Experiment gives SiC (4H, P63mc) a defect level below the conduction band of 53 meV (for P, donor, dopant activation energy, ion-implanted) and a defect level below the conduction band of 60 meV, or 0.06 eV (for P, donor, hexagonal site). P replacing Si in 4H-SiC in P63mc (Wyckoff 2a site, 4-fold coordinated by C, mean neighbour distance 1.88 Å) was studied in DD-RSH-CAM + a hydrogenic model with r2SCAN's band mass (remark: this method missed its lab check), where its (0/+) donor level above the valence band equals 3.29 eV and its donor ionization energy (0/+) equals 0.05 eV. Experimentally, Si (Fd-3m) has a defect level below the conduction band of 0.3 eV (for Se, donor, neutral substitutional Se (B-center), DLTS). A Se substitutional in Si (global-minimum configuration found for each charge state) was studied in DD-r2SCAN, where its (0/+) donor level above the valence band equals 0.82 eV, its rate of change with pressure of ET − EV for the (+1/0) level equals -8 meV/GPa and its pressure coefficient of the energy separation from the (+1/0) level up to the CBM equals -9 meV/GPa. W-site Hf paired with a neighbouring S vacancy in free-standing ML 2H-WS2 was studied in DFT-HSE06 (remark: such values missed their lab check), where its acceptor ionization energy (-/0) equals 0.84 eV, its (-/0) acceptor level below the conduction band equals 1.52 eV, its charge-state transition energy E(0/-1) on the absolute vacuum scale equals -5.27 eV, its (2-/-) double acceptor level above the valence band equals 1.83 eV, its (2-/-) double acceptor level below the conduction band equals 0.53 eV and its charge-state transition energy E(-1/-2) on the absolute vacuum scale equals -4.29 eV. Interstitial Ru in corundum (Al2O3) (total magnetic moment 1 μB for q = +1 and 2 μB for q = 0) was studied in DFT-r2SCAN (remark: the spin is unsure; this method missed its lab check), where its (0/+) donor level above the valence band equals 5.34 eV and its donor ionization energy (0/+) equals 1.82 eV. Na replacing Al in CuAu-I GaAlAs2 (alloy with an ordered atomic arrangement) was studied in r2SCAN with HSE06 band edges + a polaron self-interaction correction (remark: may be too deep), where its (2-/-) double acceptor level above the valence band equals 0.85 eV and its (2-/-) double acceptor level below the conduction band equals 1.00 eV. In the lab, GaP (F-43m) shows a defect level below the conduction band of 0.204 eV (for Ge, donor). Within DFT-HSE06, Ge replacing P in GaP (gallium phosphide) (remark: a charge may not be stable; not checked against measurements) is found to have a (0/+) donor level above the valence band of 0.10 eV and a donor ionization energy (0/+) of 2.16 eV. Interstitial W in InN (indium nitride) was studied in DFT-HSE06 (remark: an unsure finite-size correction; a lower state may be missing; spin-orbit coupling matters here, and is left out; a less sure level; may be too deep; less sure for a partly filled d or f shell; the guest may have taken a host atom's site; this method missed its lab check), where its (5+/6+) transition level above the valence band equals 0.48 eV and its (5+/6+) transition level below the conduction band equals 0.19 eV. W replacing Hf in monoclinic HfO2 in P21/c (total magnetic moment 1 μB for q = +1 and 2 μB for q = 0) was studied in HISS (remark: this method missed its lab check), where its (0/+) donor level above the valence band equals 3.89 eV and its donor ionization energy (0/+) equals 2.68 eV.